First-principles data

| formula | space group | theory | highest zone-centre vibration of the computed cell [cm⁻¹] | energy of mixing from CuI and CuCl in the F-43m structure [meV/atom] |
|---|---|---|---|---|
| Cu4I3Cl | No. 215 | SevenNet-0 (machine-learned potential) | 170.1 | 13.45 |